Q: What does phonons alone in PBEsol, with the spins held in order, at 300 K give for Mn3Ga2Al in Cmmm (remark: relaxed again to a c axis 7% shorter than its try's)?
A: The phonon-limited electron mean free path at 300 K is 8.5 nm and the phonon-limited electrical resistivity at 300 K is 20.30 μΩ cm.